DFT results

When trigonal Ti₂TaW₃ (P3m1) is calculated with PET-OMAD-S (machine-learned potential), the formation enthalpy is -0.06 eV atom⁻¹.